Computed values

## orthorhombic Ca3La2C10 (Immm, no. 71)
r2SCAN results
reflectance contrast between polarisations at 633 nm: 46 points
mean interband contribution to Im ε between 800 and 2500 nm: 2.7
spectrally averaged (700–1350 nm) volume-normalised absorption of a small nanosphere in water: 44.2 μm² per μm³
spectrally averaged (400–700 nm) volume-normalised absorption of a small nanosphere in water: 5.3 μm² per μm³